{"compound": "K2 S4 Te1(110)", "space_group": "No. 12", "method": "r2SCAN+rVV10", "ionization potential [eV]": 3.92}
{"compound": "Cd2 P3 Sb1 Si2(001)", "space_group": "No. 5", "method": "r²SCAN", "ionization potential [eV]": 4.72}
{"compound": "sodium praseodymium telluride NaPrTe₂", "space_group": "No. 166", "system": "(0001) surface plane", "method": "r2SCAN+rVV10", "remark": "4f levels left out", "ionization potential [eV]": 3.58}
{"compound": "BaPo", "space_group": "Fm-3m", "system": "(100) surface", "method": "r2SCAN+rVV10", "ionization potential [eV]": 4.39}
{"compound": "Ga2Se5", "space_group": "C2", "system": "(20-1) surface", "method": "r²SCAN", "ionization potential [eV]": 5.51}
{"compound": "calcium manganese fluoride CaMn₂F₆", "space_group": "No. 136", "system": "(110) surface plane", "method": "r2SCAN+U", "ionization potential [eV]": 6.17}
{"compound": "Ruddlesden-Popper K₃Co₂F₇(001)", "method": "r²SCAN", "ionization potential [eV]": 3.37}
{"compound": "gold scandium sulfide AuScS₂", "space_group": "No. 166", "system": "(01-12) surface plane", "method": "r²SCAN", "ionization potential [eV]": 5.95}
{"compound": "In2 S1 Te2(11-20)", "space_group": "No. 160", "method": "r2SCAN+rVV10", "ionization potential [eV]": 5.69}
{"compound": "Al1 Se1 Si1(0001)", "space_group": "No. 166", "method": "r²SCAN", "ionization potential [eV]": 5.23}
{"compound": "Cs2SiS3", "space_group": "C2/m", "system": "(11-1) surface", "method": "r²SCAN", "ionization potential [eV]": 4.24}
{"compound": "beta-UO₂(OH)₂(001)", "method": "r2SCAN+rVV10", "ionization potential [eV]": 7.55}
{"compound": "lithium niobium oxide Li₅NbO₅", "space_group": "No. 12", "system": "(010) surface plane", "method": "r²SCAN", "ionization potential [eV]": 5.73}
{"compound": "copper scandium selenide CuScSe₂", "space_group": "No. 12", "system": "(001) surface plane", "method": "r2SCAN+rVV10", "ionization potential [eV]": 4.85}
{"compound": "fcc Hg(211)", "method": "r²SCAN", "ionization potential [eV]": 4.53}
{"compound": "calcite-type MgCO₃(10-14)", "method": "r2SCAN+rVV10", "ionization potential [eV]": 7.11}
{"compound": "magnesium nickel tin oxide MgNiSnO₄", "space_group": "No. 91", "system": "(110) surface plane", "method": "r²SCAN", "ionization potential [eV]": 5.00}
{"compound": "magnesium vanadium oxide Mg₅VO₆", "space_group": "No. 12", "system": "(131) surface plane", "method": "r2SCAN+U", "ionization potential [eV]": 2.40}
{"compound": "calcium scandium fluoride CaSc₂F₈", "space_group": "No. 121", "system": "(103) surface plane", "method": "r²SCAN", "ionization potential [eV]": 9.28}
{"compound": "Mg4 Se3 Te1(010)", "space_group": "No. 31", "method": "r2SCAN+rVV10", "ionization potential [eV]": 6.11}
{"compound": "Ba2 Br2 O1(010)", "space_group": "No. 72", "method": "r²SCAN", "ionization potential [eV]": 5.27}
{"compound": "As3 Ge1 Si2(20-1)", "space_group": "No. 12", "method": "r2SCAN+rVV10", "ionization potential [eV]": 5.31}
{"compound": "Ba1 O3 Sb1(111)", "space_group": "No. 225", "method": "r²SCAN", "ionization potential [eV]": 3.93}
{"compound": "Ba2MnO4", "space_group": "Pnma", "system": "(001) surface", "method": "r²SCAN", "ionization potential [eV]": 2.25}
{"compound": "rubidium copper iodide RbCu₂I₃", "space_group": "No. 63", "system": "(010) surface plane", "method": "r2SCAN+rVV10", "ionization potential [eV]": 5.18}
{"compound": "mercury beryllium telluride HgBeTe₂", "space_group": "No. 122", "system": "(102) surface plane", "method": "r2SCAN+rVV10", "ionization potential [eV]": 5.35}
{"compound": "KZn2(HPO4)(PO4)", "space_group": "P-1", "system": "(001) surface", "method": "r²SCAN", "ionization potential [eV]": 6.26}
{"compound": "barium yttrium copper sulfide BaYCuS₃", "space_group": "No. 63", "system": "(130) surface plane", "method": "r²SCAN", "ionization potential [eV]": 4.01}
{"compound": "Ba4 In1 O8 Sb1(010)", "space_group": "No. 65", "method": "r²SCAN", "ionization potential [eV]": 3.64}
{"compound": "6H-BaTcO3", "space_group": "P63/mmc", "system": "(21-30) surface", "method": "r²SCAN", "ionization potential [eV]": 3.36}
{"compound": "enargite-type Cu₃PSe₄(110)", "method": "r²SCAN", "ionization potential [eV]": 4.82}
{"compound": "Cu2 S2 Se1 Si1(100)", "space_group": "No. 44", "method": "r²SCAN", "ionization potential [eV]": 5.39}